r2SCAN run on C-substituted GaAlAs2 (P-4m2, 3.12% of Ga atoms replaced, dopant density 3.4×10²⁰ cm⁻³), non-SOC calculation, ordered alloy host at its undoped r2SCAN lattice constants, periodic neutral impurity array (remark: not checked against measurements; one dopant per cell can't show mixed charge states) finished: number of free charge carriers in the host bands per impurity atom = 0.00
r2SCAN run on N-substituted Si3Ge (P-4m2, 2.08% of Ge atoms replaced, dopant density 2.5×10²⁰ cm⁻³), ordered alloy, neutral dopants (periodic supercell), pristine r2SCAN lattice, site symmetry C_s, spin-orbit coupling excluded (remark: not checked against measurements; another form is close in energy, and other methods may prefer it; one dopant per cell can't show mixed charge states) finished: number of free charge carriers in the host bands per impurity atom = 0.00
TASK on r2SCAN geometries run on In2O3 (Ia-3) doped with manganese to 9.5×10²⁰ cm⁻³ (3.12% of the indium sites), neutral dopant in a periodic supercell, site coordinated by 6 O, undoped r2SCAN lattice parameters, site symmetry 2, without SOC (remark: not checked against measurements; another form is close in energy, and other methods may prefer it; one dopant per cell can't show mixed charge states) finished: number of free charge carriers in the host bands per impurity atom = 0.00
HSE06 on r2SCAN geometries run on AlN (P63mc) with S on 2.78% of the N sites (1.3×10²¹ cm⁻³), periodic array of neutral dopants, at the undoped r2SCAN lattice, site symmetry m, no spin-orbit coupling (remark: not checked against measurements; one dopant per cell can't show mixed charge states) finished: number of free charge carriers in the host bands per impurity atom = 0.00